First-principles data

Calculations on a top Al atom (originally bonded to 5 F) carrying 2 OiPr (the surface has 2 F fewer) on alpha-AlF3 (01-12), 5-fold coordinated site (1.92 nm² cell) with r²SCAN+rVV10 (remark: a state may be metastable) yield a Bader charge of the Al atom of 2.64 e, a total Bader charge of the ligands of -1.60 e, an outward displacement of the Al atom of 0.17 Å, a length of the Al atom's shortest bond to the surface of 1.77 Å and a number of the Al atom's remaining bonds to the surface of 4.